PBEsol+SOC gives NdPt2 (Fd-3m) a N(E) within ~0.4 eV of EF of 2.370 states/eV per atom, a maximum site-projected spin moment of 3.040 μB and a maximum absolute site-resolved orbital moment m_orb of 2.394 μB.
PBEsol+DMFT gives bulk Janus 3R-MoSSe a max. long-lived d moment (PM state) of 0.000 μB and a largest equal-time local magnetic moment of any d shell of 1.742 μB.
PET-MAD-S 1.6 (machine-learned potential) gives Cd3Zn3SeTe5 (P3m1, trigonal) (pressurized to 1.5 GPa) an atomic volume of 30 Å³/atom.
DFT (r2SCAN) predicts that Ca4GaP (P4/mmm, tetragonal) has a N(E) within ~0.2 eV of EF of 0.368 states/eV per atom.
HISS+SOC gives Pb3SnS2Se2 (Cmmm) (remark: doubtful: the gap is so narrow that the bands may be crossed or inverted) a calculated Eg^dir of 0.150 eV.
DFT (PBEsol) predicts that ScGe2SbSe4S (Cm, monoclinic) has an atomic volume of 24 Å³/atom.
PET-OMAD-S (machine-learned potential) predicts that MgCdZnSe3 (Cm, monoclinic) has a lowest zone-centre optic mode frequency (negative when imaginary) of 47.77 1/cm, a lattice thermal conductivity at 300 K, averaged over x, y and z of 5.423 W/mK and an average κL at 300 K (isotopically pure) of 5.565 W/mK.
optB86b-vdW gives CaHN (Pnma, orthorhombic) a calculated band gap Eg of 2.1 eV.